Crystal & System & Functional & Remark & Result \\
\hline
O vacancy adjacent to the Si(001)/SiO$_{2}$ interface in model 2 & 5.0 Å into the amorphous SiO2 from interface 1, total charge 0, reaction: Si-Si + H2O → Si-OH + H-Si & r2SCAN+rVV10 & one path at one site in one model; may include a change elsewhere in the stack; not checked against measurements & energy of the initial state relative to the neutral site alone and H2O in the gas -0.57 eV; energy of the transition state relative to the neutral site alone and H2O in the gas 0.78 eV; energy of the final state relative to the neutral site alone and H2O in the gas -2.19 eV \\
amorphous Ga-Zn oxide (Ga:Zn = 5:1) & O atom (of those within 4 Å) whose 1s level changes most at an O vacancy holding one H (charge +1) & HSE06 on r2SCAN geometries & such values missed their lab check; a learned potential made the glass; some sites include a lasting rearrangement of the glass & size of the quadrupole coupling C_Q of ¹⁷O (mean over 6 sites) 5.18 MHz; size of the quadrupole coupling C_Q of ¹⁷O (lowest of 6 sites) 4.05 MHz; size of the quadrupole coupling C_Q of ¹⁷O (highest of 6 sites) 6.13 MHz; scatter (1σ) of the size of the quadrupole coupling C_Q of ¹⁷O (over 6 sites) 0.68 MHz \\